First-principles data

| compound | system | theory | remark | Si self-interstitial atom formation energy [eV] |
|---|---|---|---|---|
| Si self-diffusion along the Σ19 (331)[1-10] symmetric tilt grain boundary in diamond-cubic Si | defect charge 0 | DFT-HSE06 | not checked against measurements | 2.86 |